{"compound": "GeSi3O8", "space_group": "Cmmm", "method": "rSCAN", "remark": "doubtful: it includes the strain energy of another functional's geometry", "formation energy from the elements [eV per atom]": -2.6}
{"compound": "Co3NiC2", "space_group": "Pm", "system": "under biaxial strain of +1.2% in the (001) plane", "method": "SevenNet-0 (machine-learned potential)", "strain energy [meV/atom]": 1.826, "mean in-plane stress σ_∥ (positive = tensile) [GPa]": 2.601}
{"compound": "cesium strontium iodide", "space_group": "Pm-3m", "method": "DFT (PBE)", "remark": "without LO-TO splitting", "highest Γ-point phonon frequency [cm-1]": 130}
{"compound": "ReNbTe4", "space_group": "P3m1", "system": "P = 1.5 GPa", "method": "DFT-LDA", "DOS within ~0.2 eV of E_F [states/eV per atom]": 0.840, "spin polarization near E_F [%]": 14.17, "maximum local spin moment [Bohr magnetons]": 0.417}